Computed values

Within RPA@r2SCAN, orthorhombic In₂GaN₃ (Immm, orthorhombic) is found to have a ΔH_f of 0.08 eV atom⁻¹.
tetragonal MnCo₂Al₂Ga₂ (P4mm, tetragonal) was studied in DFT-LDA, where its magnetic moment equals 0.20 μ_B/atom.
orthorhombic TiNiSi₃ (Cmmm, orthorhombic) was studied in PET-OMat-S (machine-learned potential), where its VRH shear modulus G equals 72.71 GPa, its Young's modulus (Voigt–Reuss–Hill average) equals 186.7 GPa, its Poisson's ratio ν_H in the Hill approximation equals 0.284, its longitudinal sound speed in the polycrystalline material equals 7.382 km s⁻¹, its isotropic aggregate V_S equals 4.054 km s⁻¹ and its Debye temperature from elastic constants equals 554.0 K.
Within PET-MAD-S 1.6 (machine-learned potential), triclinic Al₅GaN₅As (P1, triclinic) ((001)-plane biaxial strain: +2.4%) is found to have an E(ε) − E(0) of 13.14 meV/atom and an average in-plane normal stress (+ tensile, − compressive) of 7.050 GPa.
Ti3Co3Si2Ge (P-6) was studied in MACE-MPA-0 (machine-learned potential), where its lowest zone-centre optic mode frequency (negative when imaginary) equals 96.63 cm-1.
Within rVV10, C6H16ClN (P31c) (at 1.5 GPa) is found to have a lowest zone-centre optic mode frequency (negative when imaginary) of 56.37 cm-1.
A free-standing 2D crystal of USbAsO₆ (in-plane ε_xx = ε_yy = +2%) was studied in HSE (remark: doubtful), where its electron affinity (EA) equals 3.27 eV.
Within r²SCAN, Ag2Zn3Tl3 (R32) is found to have an electronic DOS in a window of about ±0.2 eV centered on the Fermi energy of 0.352 states/eV per atom.